B2SbAs (R3m, No. 160), neutral missing B atom (next to 3 As and 1 Sb), 32-atom cell, from the pure elements
functional: SevenNet-l3i5 (machine-learned potential)
energy of formation: 1.0 eV

ScAl3O6 (Cm)
functional: HSE03
computed bandgap: 6.0 eV

Cs-Rb-Au-Sn compound Cs2Rb2Au7Sn2 (R3m, No. 160)
functional: PET-OMat-S (machine-learned potential)
atomic volume: 32 Å³ per atom

fluorite-type nickel disilicide(111), 12.4 Å film
functional: LDA
average DOS within approximately ±0.2 eV of the Fermi level: 0.320 states/eV per atom